DFT results

the gas-phase dissociation Al(O2CH)3⁺ (rearranged) → Al(O2CH)2⁺ + O2CH; ωB97M-V//ωB97X-D3(BJ) (remark: not checked against measurements); E_diss at 0 K: 1.74 eV